PBEsol gives Pd$_2$Si (Fm$\bar{3}$m, no. 225) (remark: without LO-TO splitting) a highest-frequency Γ mode without LO–TO splitting of 325 cm⁻¹. PET-OMat-S+D3(BJ) (machine-learned potential) predicts that Cs$_3$KAg$_2$Sb$_2$ (Pm, no. 6) has a formation energy per atom of -0.4 eV atom⁻¹. PBEsol predicts that Sc$_4$ZrC$_4$ (I4/m, no. 87) has a single-crystal elastic constant C33 of 295.8 GPa, a single-crystal elastic constant C44 of 71.84 GPa, a ν$_{VRH}$ of 0.252, a longitudinal wave velocity of the polycrystalline aggregate of 7.569 km/s, a polycrystalline shear wave velocity of 4.359 km/s and a Debye characteristic temperature from elastic data of 597.9 K. PET-OMat-S (machine-learned potential) gives AuZnGa (P$\bar{6}$2m, no. 189) a formation energy per atom of -0.2 eV atom⁻¹. PBEsol gives RuIrNiAl$_3$ (P4mm, no. 99) a single-crystal elastic constant C33 of 367.8 GPa, a single-crystal elastic constant C44 of 124.3 GPa, a directionally averaged bare plasma frequency of 4.593 eV, an in-plane Drude plasma frequency of 4.870 eV, a Drude plasma frequency for light polarized along c of 3.984 eV and a ρ × λ (directional average) of 15.08 10⁻¹⁶ Ω m². r2SCAN+D3(BJ) predicts that Mg$_2$WAu$_3$ (P4/mmm, no. 123) has a volume per atom of 17 Å3/atom. LDA (VWN) gives SrIn$_2$I$_4$ (C2/m, no. 12) (at 4 GPa) a computed energy band gap of 1.6 eV. r2SCAN+SOC gives PdCd$_2$Au (Fmmm, no. 69) a computed energy band gap of 0.0 eV. HSE06+D3 predicts that HP1-SiS$_2$ (+1.6% uniaxial strain along [010]) has a computed energy band gap of 4.3 eV. PET-MAD-S 1.6 (machine-learned potential) predicts that MgZrIrAl (F$\bar{4}$3m, no. 216) has a volume per atom of 17 Å3/atom. r²SCAN gives InGa$_3$As$_2$Sb$_2$ (R3m, no. 160) (+3% biaxial strain in the (11-20) plane, other dimensions held) an average nearest-neighbor distance of 2.602 Å, a shortest As–neighbor distance in the first coordination shell of 2.507 Å and a distance from As to its farthest first-shell neighbor of 2.637 Å. LDA predicts that TaCr$_2$SiC$_4$ (P3m1, no. 156) (at 4.5 GPa) (remark: doubtful) has a volume per atom of 11 Å3/atom. r²SCAN gives La$_4$RuIrAg$_2$ (Pm, no. 6) a volume per atom of 27 Å3/atom. PBEsol predicts that HfZrSi$_2$As$_2$ (P4mm, no. 99) (on the lattice of HfZrGe2As2) (remark: doubtful) has a density of states within about 0.2 eV of the Fermi energy of 0.351 states/eV per atom. HSE06 gives LaZnAl (P4/nmm, no. 129) a formation energy per atom of -0.4 eV atom⁻¹. r²SCAN predicts that LiGeP$_2$ (I$\bar{4}$2d, no. 122) has a computed energy band gap of 0.0 eV. SevenNet-0+D3(BJ) (machine-learned potential) gives Cs3F2Cl (P-3m1) (remark: without LO-TO splitting) a highest-frequency Γ mode without LO–TO splitting of 199 cm⁻¹. r²SCAN predicts that RhAg$_4$ (I4/m, no. 87) (+1.2% uniaxial strain along [001]) has a volume per atom of 17 Å3/atom. HSE06 predicts that MnAl$_4$ (Im$\bar{3}$m, no. 229) has a computed energy band gap of 0.0 eV. CHGNet 0.3.0 (machine-learned potential) predicts that L12 Pt$_3$Al (-1.6% biaxial strain in the (110) plane) has a lowest q = 0 optical phonon frequency ν$_{opt}$ (minus sign if imaginary) of 31.99 cm⁻¹. MACE-MPA-0 (machine-learned potential) predicts that LaMn$_2$Al$_2$C (P4/mmm, no. 123) has a volume per atom of 15 Å3/atom. rSCAN gives ScTi2N2 (Immm) (remark: doubtful: it includes the strain energy of another functional's geometry) a formation energy per atom of -1.7 eV atom⁻¹. PET-OMAD-S (machine-learned potential) predicts that YAgSe$_2$ (P3m1, no. 156) has a Voigt–Reuss–Hill shear modulus of 15.25 GPa, a polycrystalline Young's modulus (Hill) of 42.15 GPa, a single-crystal elastic constant C11 of 92.05 GPa, a single-crystal elastic constant C12 of 44.38 GPa, a single-crystal elastic constant C13 of 46.23 GPa and a single-crystal elastic constant C33 of 79.48 GPa. HISS gives Nb$_2$Ru (P$\bar{3}$m1, no. 164) a single-crystal elastic constant C33 of 369.8 GPa, a single-crystal elastic constant C44 of 143.4 GPa, a ν$_{VRH}$ of 0.302, a longitudinal wave velocity of the polycrystalline aggregate of 6.371 km/s, a polycrystalline shear wave velocity of 3.390 km/s and a Debye characteristic temperature from elastic data of 447.0 K.